Simulation summary

When ScSi (001) on top of IrGe (001), fit 4 is calculated with r2SCAN+rVV10, the work of separation per unit area is 2.84 J/m², the minimum distance across the interface d_min is 2.27 Å and the work function of ScSi minus that of IrGe is -1.09 eV.

We ran r2SCAN+rVV10 on AgBr (100) on top of Ge (110), fit 4 and found that its work of separation per unit area is 0.811 J/m², its minimum distance across the interface d_min is 2.50 Å and its interface dipole (ID) is 0.245 eV.

When I4/mmm SrGa4(112) on C2/m CuAl(001), fit 2 is calculated with r2SCAN+rVV10, the work of separation per unit area is 1.96 J/m², the minimum distance across the interface d_min is 2.44 Å and the work function of SrGa4 minus that of CuAl is -0.627 eV.

When hexagonal MoTe2 (0001) on top of Na2PtO2 (011) is calculated with r2SCAN+rVV10, the work of separation per unit area is 0.443 J/m², the minimum distance across the interface d_min is 3.14 Å and the interface dipole (ID) is 1.90 eV.

We ran r2SCAN+rVV10 on InSe (0001) (P63/mmc) on top of tetragonal PbTiO3 (100) and found that its work of separation per unit area is 0.339 J/m², its minimum distance across the interface d_min is 3.08 Å and its interface dipole (ID) is -0.0599 eV.

We ran r2SCAN+rVV10 on TiN (100) on top of WSe2 (0001) (remark: this method failed a lab check: work of separation) and found that its work of separation per unit area is 0.702 J/m².

When C2/c NdNbO4(010) on Cmcm Ta3N5(110) is calculated with r2SCAN+rVV10, the work of separation per unit area is 1.44 J/m², the minimum distance across the interface d_min is 2.07 Å and the interface dipole (ID) is -1.00 eV.

We ran r2SCAN+rVV10 on Fm-3m Ag(111) on I4/m Ba2CaWO6(101), fit 3 (remark: this method failed a lab check: work of separation) and found that its work of separation per unit area is 0.642 J/m².

When cubic CdS (110) on top of CaPtO3 (110) is calculated with r2SCAN+rVV10, the work of separation per unit area is 1.12 J/m², the minimum distance across the interface d_min is 2.13 Å and the interface dipole (ID) is -0.427 eV.

We ran r2SCAN+rVV10 on Na (110) on top of Ni (110) and found that its work of separation per unit area is 1.58 J/m², its minimum distance across the interface d_min is 2.75 Å and its work function of Na minus that of Ni is -1.42 eV.

We ran r2SCAN+rVV10 on BaZrO3 (100) on top of BaSnO3 (100) and found that its work of separation per unit area is 3.04 J/m², its minimum distance across the interface d_min is 2.05 Å and its interface dipole (ID) is -2.02 eV.

When Au (111) on top of BaBr2 (100) is calculated with r2SCAN+rVV10 (remark: this method failed a lab check: work of separation), the work of separation per unit area is 0.457 J/m².

When AlSb (110) on top of TiO2 (110) (P42/mnm) is calculated with r2SCAN+rVV10, the work of separation per unit area is 0.536 J/m², the minimum distance across the interface d_min is 1.77 Å and the interface dipole (ID) is -0.559 eV.

When Li2O (111) on top of BaCO3 (001) is calculated with r2SCAN+rVV10, the work of separation per unit area is 0.530 J/m², the minimum distance across the interface d_min is 1.95 Å and the interface dipole (ID) is 0.888 eV.

When Pmmn CuTe(001) on P42/mnm GeO2(100) is calculated with r2SCAN+rVV10 (remark: this method failed a lab check: work of separation), the work of separation per unit area is 0.276 J/m².

We ran r2SCAN+rVV10 on Cmce Ba5Sb4(001) on Fm-3m NaCl(100), fit 2 and found that its work of separation per unit area is 0.298 J/m², its minimum distance across the interface d_min is 3.07 Å and its interface dipole (ID) is -0.439 eV.

We ran r2SCAN+rVV10 on ZrSiO4 (100) on top of MgF2 (110) and found that its work of separation per unit area is 0.771 J/m², its minimum distance across the interface d_min is 2.12 Å and its interface dipole (ID) is -0.846 eV.

We ran r2SCAN+rVV10 on HgCdTe2 (100) [zincblende (110)] on top of Ba3V2O8 (01-12) and found that its work of separation per unit area is 0.435 J/m², its minimum distance across the interface d_min is 2.21 Å and its interface dipole (ID) is 0.857 eV.

We ran r2SCAN+rVV10 on SrF2 (111) on top of KHoS2 (0001) and found that its work of separation per unit area is 0.264 J/m², its minimum distance across the interface d_min is 2.77 Å and its interface dipole (ID) is 0.968 eV.

We ran r2SCAN+rVV10 on hexagonal MoTe2 (0001) on top of BaSnF6 (11-20) and found that its work of separation per unit area is 0.240 J/m², its minimum distance across the interface d_min is 3.20 Å and its interface dipole (ID) is -0.109 eV.

We ran r2SCAN+rVV10 on Ba2OTe (001) on top of ZrSe3 (001) and found that its work of separation per unit area is 0.332 J/m², its minimum distance across the interface d_min is 3.54 Å and its interface dipole (ID) is -0.525 eV.

When CuMnAs (100) on top of Sb2Te3 (0001) is calculated with r2SCAN+rVV10 (remark: this method failed a lab check: work of separation), the work of separation per unit area is 0.794 J/m².

We ran r2SCAN+rVV10 on Fm-3m Al(100) on I4/mcm W2B(001) and found that its work of separation per unit area is 4.59 J/m², its minimum distance across the interface d_min is 2.61 Å and its work function of Al minus that of W2B is -0.855 eV.

When Cs2PbCl6 (111) on top of CeO2 (111) is calculated with r2SCAN+rVV10, the work of separation per unit area is 0.373 J/m², the minimum distance across the interface d_min is 3.24 Å and the interface dipole (ID) is -0.650 eV.

When ZnGa2Se4 (100) on top of Ga2AsP (001) [zincblende (100)] is calculated with r2SCAN+rVV10, the work of separation per unit area is 0.494 J/m², the minimum distance across the interface d_min is 2.46 Å and the interface dipole (ID) is 0.499 eV.

We ran r2SCAN+rVV10 on Cu (100) on top of Pb2ZrTiO6 (110) [perovskite (100)] (remark: this method failed a lab check: work of separation) and found that its work of separation per unit area is 1.40 J/m².

When zinc-blende BN (100) on top of CaO (100), fit 2 is calculated with r2SCAN+rVV10, the work of separation per unit area is 1.60 J/m², the minimum distance across the interface d_min is 1.43 Å and the interface dipole (ID) is 3.60 eV.

When InGaP2 (100) [zincblende (110)] on top of orthorhombic CaSnO3 (001) is calculated with r2SCAN+rVV10, the work of separation per unit area is 1.41 J/m², the minimum distance across the interface d_min is 1.89 Å and the interface dipole (ID) is 0.689 eV.

When Fm-3m CaO(100) on R-3c Al2O3(0001) is calculated with r2SCAN+rVV10, the work of separation per unit area is 1.84 J/m², the minimum distance across the interface d_min is 1.77 Å and the interface dipole (ID) is -0.376 eV.

We ran r2SCAN+rVV10 on P42/mnm MoO2(100) on Fd-3m LaRh2(111) and found that its work of separation per unit area is 2.44 J/m², its minimum distance across the interface d_min is 2.12 Å and its work function of MoO2 minus that of LaRh2 is 3.21 eV.

We ran r2SCAN+rVV10 on Au (110) on top of KSmS2 (10-14) (remark: this method failed a lab check: work of separation) and found that its work of separation per unit area is 1.23 J/m².

When hexagonal CdSe (10-10) on top of UO2F2 (0001) is calculated with r2SCAN+rVV10, the work of separation per unit area is 0.274 J/m², the minimum distance across the interface d_min is 2.83 Å and the interface dipole (ID) is -0.554 eV.